Simulation summary

[r2SCAN] hafnium titanium carbide (Hf2Ti2C3) in C2/m: shear modulus = 151 GPa, Young's modulus = 359 GPa
[r2SCAN] manganese germanide (MnGe2) in I4/mcm: shear modulus = 67 GPa, Young's modulus = 160 GPa
[r2SCAN+U] sodium vanadium oxide (NaV2O4) in Pmmn: shear modulus = 43 GPa, Young's modulus = 109 GPa
[r2SCAN] calcium rhodium arsenide (CaRh5As3) in Cmcm: shear modulus = 46 GPa, Young's modulus = 126 GPa
[r2SCAN+rVV10] ordered GeTe0.5S0.5 in P21/m: shear modulus = 16 GPa, Young's modulus = 40 GPa
[r2SCAN] Sr7Hf(BO3)6 in R-3, spin polarisation off: shear modulus = 39.1 GPa, Young's modulus = 89.9 GPa
[r2SCAN] Te2O5 in P21: shear modulus = 44.8 GPa, Young's modulus = 105 GPa
[r2SCAN] intermetallic Fe7Ni3 in P4/mmm: shear modulus = 33 GPa, Young's modulus = 94 GPa
[r2SCAN] Ca4Mg3H14 in P-62m: shear modulus = 35 GPa, Young's modulus = 85 GPa
[r2SCAN] SrGeN in P4/nmm: shear modulus = 28 GPa, Young's modulus = 74 GPa
[r2SCAN+rVV10] ordered CdTe0.2Se0.8 in I-4: shear modulus = 14 GPa, Young's modulus = 39 GPa
[r2SCAN+U] V4O5F7 in P1: shear modulus = 49 GPa, Young's modulus = 100 GPa
[r2SCAN] Ti3ZnC2 MAX phase: shear modulus = 100 GPa, Young's modulus = 246 GPa
[r2SCAN] barium iridium oxide (Ba4Ir3O10) in Cmce: shear modulus = 48 GPa, Young's modulus = 126 GPa
[r2SCAN] zirconium copper germanide (Zr4CuGe) in P4/mcc: shear modulus = 29 GPa, Young's modulus = 80 GPa
[r2SCAN] RbSbO2 in C2/c: shear modulus = 15 GPa, Young's modulus = 39 GPa